Crystal; Symmetry; Case; Method; Remark; Result
beta-Ga2O3; C2/m; interstitial Ga, in its lowest form at each charge; r²SCAN; not checked against measurements; "relaxation volume at charge +3, Fermi level at the top of the valence band 16.2 Å3; V_rel (q = +3, E_F = CBM) 37.8 Å3; ∂E^f/∂ε_biax, (001) plane, tensile ε > 0, q = +3, E_F = VBM -219 meV/%; formation energy strain slope, uniaxial tension ∥ [100], q = +3, E_F − E_VBM = 0 -65 meV/%"
amorphous TiO2 with 4.1 OH per nm²; -; "reaction O-[C5H13O2Si]* + MoCl5 → O-MoCl4* + [C5H13O2Si]Cl at a full inhibitor layer of trimethoxy(propyl)silane (bound by Si(nPr)(OMe)3 + H* → SiC5H13O2* + CH4O; 2.0 per nm²), 1.46 nm² cell"; HSE06-D3(BJ)//r2SCAN+rVV10; "not checked against measurements; an unconfirmed saddle; one patch of a glass that a learned potential made"; "transition-state energy relative to the separated reactants 0.75 eV; activation barrier from the adsorbed state 1.62 eV"
bare amorphous InGaZnO4 substrate; -; "Cl atom (in Cl2HSi; bonded to Si) of reacted SiHCl3 (split into Cl2HSi (on O and Zn) and Cl (on Ga)), θ = 0.86 nm⁻²"; HSE06 ΔSCF on r2SCAN+rVV10 geometries; "its lab check passed, but had no case like this; one small patch, and a learned potential made the glass; other products may be lower"; Cl 2p3/2 core-level binding energy (CLBE, from the surface's pre-adsorption vacuum level, aligned to one measured peak) 205.88 eV
zinc blende Si0.5Ge0.5; -; vacancy-F pair (Vac_Ge–F_i), an ordered alloy, charge -2, spin 1/2, about Cs symmetry, nucleus: Si with 4 Ge at 2.41 to 2.45 Å, 2.45 Å from the atom with the most spin, mean of 2 alike; DD-PBE0 on HSE06 geometries; -; integrated spin magnetization in the atom's Voronoi volume 0.057 electrons